When the recoil ejection of HfCl from the surface of reconstruction of clean monoclinic HfO2(001) in which 2 Cl were then put in place of O at 5.7 per nm² (kick along the outward normal to the group HfCl as a whole, which has 2 Hf-O and 3 Hf-Cl bonds to the surface and whose Hf lies 2.26 Å below the highest atom, 1.06 nm² cell at 0 K, one trajectory after a recoil of 10.42 eV, the departing fragment being the kicked atoms with any ligands that hung on them, less any that have broken away) is calculated with r²SCAN molecular dynamics (remark: may be off, as the trajectory didn't conserve energy well), the rise of the departing fragment at a time of 344.74 fs is 3.51 angstrom, the rise of the departing fragment at a time of 553.18 fs is 4.00 angstrom, the rise of the departing fragment at a time of 734.17 fs is 4.51 angstrom, the rise of the departing fragment at a time of 863.11 fs is 5.01 angstrom and the rise of the departing fragment at a time of 960.09 fs is 5.51 angstrom.
We ran r²SCAN molecular dynamics on the recoil ejection of AlF2 from the surface of reconstructed amorphous Al2O3 with OH, plus 5.4 HF per nm² (kick along the outward normal to the group AlF2 as a whole, which has 2 Al-O and 1 Al-F bonds to the surface and whose Al lies 1.29 Å below the highest atom, 1.11 nm² cell at 0 K, one trajectory after a recoil of 10.2 eV, the departing fragment being the kicked atoms with any ligands that hung on them, less any that have broken away) (remark: may be off, as the trajectory didn't conserve energy well; a learned potential made the glass) and found that its rise of the departing fragment at a time of 135.04 fs is 3.51 angstrom, its rise of the departing fragment at a time of 165.04 fs is 4.02 angstrom, its rise of the departing fragment at a time of 189.19 fs is 4.50 angstrom, its rise of the departing fragment at a time of 221.09 fs is 5.01 angstrom and its rise of the departing fragment at a time of 269.17 fs is 5.51 angstrom.